DFT results

Within r2SCAN + T-matrix and Boltzmann transport, the point defect Fe_Ga in wurtzite GaN (space group P6_3mc, #186) (charge state +1, 4 unpaired electrons, free-carrier scattering neglected, defect concentration 1 × 10²⁰ cm⁻³) (remark: this method missed its lab check on dopants that give free carriers; the defect's scattering is probably a little low; leaves out scattering by the defect's spin or reorientation; sensitive to a small gap between the defect's levels) is found to have a phonon thermal conductivity normal to the c-axis at 300 K of 135 W/mK and a lattice thermal conductivity along the c axis at 300 K of 134 W/mK. Within rev-vdW-DF2, CH2C on N-terminated ε-TaN(10-11) is found to have a net QTAIM charge on the adsorbate of -1.14 e, a ΔΦ upon adsorption (1 adsorbate per 1.12 nm²) of 0.08 eV and a highest harmonic wavenumber of the adsorbate of 3032 cm^-1.